Simulation summary

Pd3Se2 (R32) was studied in MACE-MPA-0 (machine-learned potential) (remark: without LO-TO splitting), where its top zone-centre optical mode equals 141 cm-1.